DFT results

Mo(CO)6 adsorbed on a full inhibitor layer of benzaldehyde (bound by benzaldehyde → benzaldehyde*; 2.2 per nm²) on bare TiN(100) slab (in-plane cell area 1.78 nm²) was studied in r2SCAN+rVV10 (remark: its electronic state is in doubt), where its shortest O–Ti distance between the molecule and the surface (O in the molecule, Ti in the surface) equals 2.36 angstrom, its vertical distance of the precursor's Mo above the undisturbed layer's highest heavy atom equals 1.7 angstrom and its net Bader charge on the adsorbed molecule equals -0.11 e. MoF6 adsorbed on a full inhibitor layer of (dimethylamino)trimethylsilane (bound by SiMe3(NMe2) → SiC5H14N* + ½ H2; 2.0 per nm²), less one molecule per cell, on bare Mo(110) surface (lateral cell area 1.54 nm², under 10 Pa of gas) was studied in transition-state theory on rev-vdW-DF2//r2SCAN+rVV10 (remark: not checked against measurements; with estimated vibrations), where its log10 of the equilibrium site occupancy (fraction of sites) by the intact molecule at 400 °C, neglecting reactions equals 0.0. Within rev-vdW-DF2//r2SCAN+rVV10, the reaction HfCp(NMe2)3 → C11H22HfN3* + H* (by C-H scission; HfCp(NMe2)3 = (cyclopentadienyl)tris(dimethylamido)hafnium) at a full inhibitor layer of aniline (bound by aniline → C6H6N* + ½ H2; 2.7 per nm²) on bare W(110) surface (in-plane cell area 1.48 nm²) (remark: not checked against measurements) is found to have an E<sub>TS</sub> − E(separated reactants) of 0.48 eV, an E<sub>TS</sub> − E<sub>IS</sub>, with the adsorbed state as initial state (IS) of 1.30 eV and a transition-state destabilization by the inhibitor (positive if raised), inhibited minus uninhibited surface at their respective best sites of 3.14 eV. Within optB88-vdW//r2SCAN+rVV10, the reaction [C4H9S]* + SiH2(NEt2)2 → NEt2* + [C4H9S]SiH2(NEt2) (SiH2(NEt2)2 = bis(diethylamino)silane) at a full inhibitor layer of butanethiol (bound by BuSH → C4H9S* + ½ H2; 6.1 per nm²), less one molecule per cell, on bare Cu(111) surface (in-plane cell area 1.48 nm²) (remark: not checked against measurements; from a constrained structure, not a true saddle) is found to have an E<sub>TS</sub> − E(separated reactants) of 3.07 eV and an E<sub>TS</sub> − E<sub>IS</sub>, with the adsorbed state as initial state (IS) of 4.02 eV. The reaction Mo(CO)6 → Mo(CO)5* + CO at a full inhibitor layer of (dimethylamino)dimethyl(octyl)silane (bound by SiMe2(nOct)(NMe2) + H* → SiC10H23* + C2H7N; 2.8 per nm²), less one molecule per cell, on amorphous SiO<sub>2</sub> surface bearing 4.1 OH groups per nm² (in-plane cell area 1.45 nm²) was studied in r2SCAN+rVV10 (remark: not checked against measurements; one patch of a glass that a learned potential made; the reference layer relaxed to a lower form; the slab has a lower form), where its E<sub>TS</sub> − E(separated reactants) equals 0.98 eV, its E<sub>TS</sub> − E<sub>IS</sub>, with the adsorbed state as initial state (IS) equals 1.50 eV, its transition-state destabilization by the inhibitor (positive if raised), inhibited minus uninhibited surface at their respective best sites equals 0.61 eV, its reaction energy with the products still adsorbed, referenced to the separated reactants equals 0.39 eV and its ΔE<sub>r</sub> for non-interacting reactants going to non-interacting products equals 0.55 eV. Within r2SCAN+rVV10, HfCl4 adsorbed on a full inhibitor layer of butanethiol (bound by BuSH + NH2* → C4H9S* + NH3; 3.8 per nm²) on monoclinic HfO<sub>2</sub>(001) (aminated, bridging NH<sub>2</sub>: 3.8 nm⁻², bridging OH: 3.8 nm⁻²) (in-plane cell area 1.06 nm²) (remark: the slab has a lower form) is found to have a d(Hf_mol···H_inh), shortest of 3.31 angstrom, a vertical distance of the precursor's Hf above the undisturbed layer's highest heavy atom of 2.7 angstrom and a net Bader charge on the adsorbed molecule of 0.01 e. The reaction N-H* + Ru(tmm)(CO)3 → N-Ru(CO)3(tmm·H)* (Ru(tmm)(CO)3 = tricarbonyl(trimethylenemethane)ruthenium) at a full inhibitor layer of pinacolborane (bound by HBpin + H* → BC6H12O2* + H2; 1.7 per nm²) on amorphous Si3N4 with 4.3 NH2 and 4.3 NH per nm² (1.16 nm² cell, gas at 10 Pa) was studied in transition-state theory on optB88-vdW//r2SCAN+rVV10 (remark: not checked against measurements; its edge-sharing tetrahedra may be unusually reactive; one patch of a glass that a learned potential made; the product can fall back, so it assumes a further step that takes 1 s; the slab has a lower form; with estimated vibrations), where its log10(r<sub>net</sub> / s⁻¹) per site at 150 °C, competing reactions neglected equals -14.2, its log10(r<sub>net</sub> / s⁻¹) per site at 250 °C, competing reactions neglected equals -14.1 and its log10(r<sub>net</sub> / s⁻¹) per site at 350 °C, competing reactions neglected equals -14.0. Within transition-state theory on r2SCAN+rVV10, the reaction HfCp(NMe2)3 → C11H22HfN3* + H* (by C-H scission; HfCp(NMe2)3 = (cyclopentadienyl)tris(dimethylamido)hafnium) at a full inhibitor layer of (dimethylamino)dimethyl(octyl)silane (bound by SiMe2(nOct)(NMe2) → SiC12H28N* + ½ H2; 1.9 per nm²) on bare Ru(0001) (1.57 nm² cell, gas at 10 Pa) (remark: not checked against measurements; may include the layer's own decomposition; with estimated vibrations) is found to have a log10(ν / s⁻¹) of the reaction out of the adsorbed state at 250 °C of 8.4. Within optB88-vdW//r2SCAN+rVV10, (2,4-dimethylpentadienyl)(ethylcyclopentadienyl)ruthenium adsorbed on amorphous MoO<sub>3</sub> with 4.1 OH/nm² (model of the native oxide on Mo) (in-plane cell area 1.46 nm²) (remark: not checked against measurements; an electron probably moves on adsorption; its electronic state is in doubt; one patch of a glass that a learned potential made; the adsorbed molecule is an ion) is found to have a molecular adsorption energy (negative if bound) of -1.80 eV.